La5SnGe2 in Fmmm | HISS | density of states N(E) averaged over approximately E_F ± 0.4 eV 0.886 states/eV per atom